Computed values

Co₂Sc₂Zr (C2/c) by DFT-r2SCAN -> mean Bader charge (Sc) 1.45 e, mean Bader charge (Zr) 0.70 e, mean Bader charge (Co) -1.80 e
B₆Nb₂TiV₂ (Cmmm) by DFT-r2SCAN -> wavelength (dip in reflectance) 420 nm, reflectance (dip in reflectance) 46 %
C₂H₇FeO₈P (P2₁/c) by r2SCAN+U+rVV10 -> mean Bader basin volume (Fe) 9.7 Å³, mean Bader basin volume (H) 2.1 Å³, mean Bader basin volume (C) 6.2 Å³, mean Bader basin volume (P) 3.5 Å³, mean Bader basin volume (O) 14.9 Å³
Hf2TiPtN (P4/mmm) by DFT-r2SCAN -> volume 15.6 Å³ per atom
Ca₂Ir₃Ni (R3̄m) by DFT-r2SCAN -> interband ε2 (0.5 eV) 50, interband ε2 (0.75 eV) 55, interband ε2 (1 eV) 51, interband ε2 (1.25 eV) 55, interband ε2 (1.5 eV) 58, interband ε2 (2 eV) 26
In2PaNbO8 (Cmmm) by DFT-r2SCAN -> mean electron mass 2.00 electron masses
CoNiB2 (Amm2) by DFT-r2SCAN -> mean Bader basin volume (Co) 8.8 Å³, mean Bader basin volume (Ni) 8.9 Å³, mean Bader basin volume (B) 6.8 Å³
Cu₃MnS₂Se₂ (Cmm2) by DFT-r2SCAN -> nearest neighbours (Mn–S) 2.19 Å, nearest neighbours (Cu–S) 2.27 Å, nearest neighbours (Mn–Se) 2.33 Å
F₆InLiSr (P312) by DFT-r2SCAN -> field gradient Vzz (Li) -0.056 ×10²¹ V/m², field gradient's asymmetry (Li) 0.00, quadrupole coupling size (Li) 0.054 MHz, highest NQR line (Li) 0.027 MHz, field gradient Vzz (Sr) -2.85 ×10²¹ V/m², field gradient's asymmetry (Sr) 0.00
Tb3GaO6 (Cmc21) by DFT-r2SCAN (remark: 4f levels left out) -> gap slope with pressure 22.1 meV/GPa, calculated gap slope with log volume -3.39 eV, calculated least direct gap slope with log volume -3.89 eV, hydrostatic bulk modulus 153 GPa
Ir₂Sc₃Zn (P4/mmm) by DFT-r2SCAN (remark: metallic, and in good metals electrons carry most of the heat) -> electronic thermal conductivity by Wiedemann Franz at 300 K 57 W/(m K), bulk over shear modulus 1.82, longitudinal sound speed 4.92 km/s, transverse sound speed 2.77 km/s, mean sound speed 3.08 km/s, Debye temperature 356 K, minimum lattice thermal conductivity 0.87 W/(m K)
BiPt₉Sn₂ (P4/mmm) by DFT-r2SCAN -> states at the Fermi level 0.30 per eV per atom